Computed values

At the PET-OMat-S (machine-learned potential) level, a neutral Va_Pd center in Zr3Pd2Zn7 (C2/m, monoclinic) (36-atom cell, from the pure elements) shows a defect formation energy of 1.9 eV.